First-principles data

| crystal | symmetry | case | theory | calculated bandgap [eV] |
|---|---|---|---|---|
| Zn4Pt2GaSi | P-6m2 | - | HISS | 0.00 |
| Ti6Nb4CoPd | I4/mmm | biaxial ε∥ = +1%, (110) plane | PBEsol | 0.00 |